Computed values

HoAlB₄ (holmium aluminum boride) (#65) | r²SCAN | V/N 10.1 Å³/atom